{"formula": "YBiO3", "sg": "No. 164", "xc": "rSCAN", "hole mass (harmonic mean over directions) [m_e]": 0.980}
{"formula": "CsNa2AsO4", "sg": "No. 121", "xc": "TASK", "remark": "doubtful", "hole mass (harmonic mean over directions) [m_e]": 2.027}
{"formula": "InNF", "sg": "C2/m", "xc": "LDA", "hole mass (harmonic mean over directions) [m_e]": 1.567}
{"formula": "Sn2ZnO3", "sg": "No. 11", "xc": "rev-vdW-DF2", "hole mass (harmonic mean over directions) [m_e]": 0.885}